double perovskite Ba2ErSbO6 was studied in sX-LDA, where its total magnetic moment per atom equals 0.30 μB per atom.